First-principles data

## AlBNP (P3m1), neutral N monovacancy (V$_\text{N}$), pure-element reservoirs, 36-atom supercell
PET-OMat-S+D3(BJ) (machine-learned potential) results
formation energy: 3.48 eV

## Cd3SSeTe (Cm, no. 8), (010)-oriented surface, 6.5 Å thick layer
PBEsol results
γ$_{surf}$: 0.34 J/m²

## AsIn$_2$N (R3m)
r2SCAN results
average DOS within approximately ±0.2 eV of the Fermi level: 0.165 states/eV per atom
Fermi velocity averaged over the Fermi surface: 3.892 10⁵ m/s

## argutite (GeO$_2$), (101) facet, film 7.3 angstroms in thickness
PBEsol+D3(BJ) results
remark: doubtful: it includes the strain energy of another functional's geometry
γ$_{surf}$: 2.15 J/m²

## Mo$_2$O$_8$Zr (P$\bar{3}$m1), isolated sheet, thickness of 3 layers
vdW-DF-cx results
electron affinity χ: 5.73 eV

## N$_5$Nb$_2$Ti$_3$ (Immm), (001) facet, film 22.8 angstroms in thickness
PBEsol results
computed band gap: 0.00 eV

## N$_3$NbTiZr (Imm2), (010) facet, film 4.4 angstroms in thickness
PBEsol results
average DOS within approximately ±0.2 eV of the Fermi level: 0.490 states/eV per atom

## ordered Mg$_{0.5}$Zn$_{0.5}$Se (P3m1), In-for-Zn substitution (In$_\text{Zn}$), 1-in-9 replacement
PBE results
remark: doubtful
net spin magnetization integrated over the cell: 0.500 μ_B
maximum atom-resolved spin moment: 0.098 μ_B

## C (Fmmm), isolated sheet, thickness of 3 layers
rev-vdW-DF2 results
average nearest-neighbour interatomic distance: 1.423 angstrom
vertical height h between the lowest and highest atoms: 6.693 angstrom
average spacing between adjacent layers: 3.346 angstrom

## CoO$_6$V$_2$ (C2/m), Ti-for-vanadium substitution (Ti$_\text{V}$), 1-in-6 replacement
PBEsol results
remark: doubtful
change in average atomic volume: 0.970 %

## D022 NbNi$_3$, (100) facet, film 7.3 angstroms in thickness
r2SCAN results
average DOS within approximately ±0.2 eV of the Fermi level: 1.015 states/eV per atom

## zinc-blende AlAs (F-43m), (110) surface, 8.0 Å film
HSE06 results
electron affinity χ: 3.95 eV
measured: AlAs (F-43m): electron affinity 3.5 eV (approximate value)

## Hf$_2$N$_3$Nb (Immm)
PBEsol results
volume per atom: 11.1 Å^3/atom

## SnTe$_5$, isolated sheet
r2SCAN results
average DOS within approximately ±0.4 eV of the Fermi level: 0.359 states/eV per atom

## Ga$_3$InSSe$_3$ (P3m1), biaxially strained by +2% in the ordered crystal's own (0001) plane
B3LYP results
computed largest spacing between adjacent energy levels near the Fermi level: 1.387 eV
computed energy separation between the highest filled and lowest empty states: 1.387 eV

## ordered GaSe$_{0.75}$S$_{0.25}$ (P3m1), As-for-S substitution (As$_\text{S}$), 1-in-4 replacement
PBE+D4 results
remark: doubtful: it includes the strain energy of another functional's geometry
ΔE$_{sub}$: 1.62 eV

## ordered GaSe$_{0.5}$S$_{0.5}$ (P3m1)
PBE+D3(BJ) results
formation energy: -0.63 eV/atom

## cubic GaP, (110) facet, film 3.8 angstroms in thickness
r2SCAN results
remark: doubtful: it includes the strain energy of another functional's geometry
γ$_{surf}$: 0.71 J/m²
measured: surface energy 0.94 J/m² ((110) face, fracture energy, fracture experiments)

## RuRhAgAl (F-43m), (110) surface, 6.6 Å film
r2SCAN results
workfunction: 4.77 eV

## C$_4$NbTi$_7$ (R3m), Cl-for-C substitution (Cl$_\text{C}$) (next to 1 Nb and 5 Ti), 12.5% Cl substitution
PBE results
average DOS within approximately ±0.4 eV of the Fermi level: 0.753 states/eV per atom

## B$_2$FeNi, (010) surface slab, ca. 7 Å thick, in the ordered crystal's own setting, outermost Fe sites occupied by Pd
PBE results
average DOS within approximately ±0.2 eV of the Fermi level: 0.430 states/eV per atom
spin polarization P close to the Fermi level: 10.02 %
maximum atom-resolved spin moment: 0.993 μ_B

## orthorhombic CaCl2 (Pnnm), (010) surface, 16.2 Å film
PBEsol results
remark: doubtful: it includes the strain energy of another functional's geometry
γ$_{surf}$: 0.28 J/m²

## Ag$_3$NbS$_4$ (P$\bar{4}$3m)
PET-MAD-S 1.6+D3(BJ) (machine-learned potential) results
VRH shear modulus G: 13.49 GPa
isotropic Young's modulus in the Voigt–Reuss–Hill (VRH) scheme: 33.96 GPa
second-order elastic constant C$_{11}$: 55.58 GPa
second-order elastic constant C$_{12}$: 7.37 GPa
second-order elastic constant C$_{44}$: 8.96 GPa
maximum zone-centre vibrational frequency of the computational cell: 385.7 cm⁻¹

## BaF$_4$Sn (P4/nmm), isolated sheet, thickness of 2 layers
HSE06@PBE results
electron affinity χ: 1.94 eV

## BiIn (P4/nmm), (001) facet, film 4.9 angstroms in thickness
revPBE results
remark: doubtful
average DOS within approximately ±0.2 eV of the Fermi level: 0.261 states/eV per atom

## γ-O$_2$Te, (010) facet, film 10.2 angstroms in thickness
MS2 results
ionisation energy: 5.98 eV

## t-Te, (0001) facet, film 10.0 angstroms in thickness
RPBE+D3 results
workfunction: 4.48 eV
measured: Te (P3121): work function 4.7 eV (contact potential)

## sulvanite-type Cu$_3$S$_4$Ta, Co-for-Cu substitution (Co$_\text{Cu}$), 1-in-12 replacement
PBEsol results
cell parameter a: 5.429 angstrom
⟨d$_{NN}$⟩ (dopant site, 4-fold coordination): 2.256 angstrom
change in average atomic volume: -0.629 %

## FePtSi$_4$ (R$\bar{3}$m), (11$\bar{2}$0) facet, film 3.8 angstroms in thickness
PBE results
remark: doubtful
computed band gap: 0.00 eV

## ordered PtGe$_{0.5}$Si$_{0.5}$ (Pmc2$_1$), (010) facet, film 11.9 angstroms in thickness
PET-MAD-S 1.6 (machine-learned potential) results
γ$_{surf}$: 1.77 J/m²

## CoMnPd$_2$ (Pmmm), (110) facet, film 4.4 angstroms in thickness
revPBE results
average DOS within approximately ±0.2 eV of the Fermi level: 0.974 states/eV per atom
spin polarization P close to the Fermi level: -60.06 %
maximum atom-resolved spin moment: 3.995 μ_B

## beta-Si3N4 (P63/m), (0001) surface, 7.3 Å film
PBE results
remark: doubtful: it includes the strain energy of another functional's geometry
γ$_{surf}$: 2.68 J/m²
measured: Si3N4 (phase not stated): mean surface energy 1.8 J/m² (powder, clean, not oxidised)